First-principles data

## (101̄0) Ni₂W surface (space group P6/mmm), d_slab = 14.0 Å
BEEF-vdW results
work function φ: 4.99 eV

## Co3Al (space group I4/mmm)
DFT-r2SCAN results
longitudinal sound velocity vl (polycrystalline): 6.410 km/s
transverse elastic wave velocity in the polycrystal: 3.529 km/s
Debye temperature from elastic constants: 521.5 K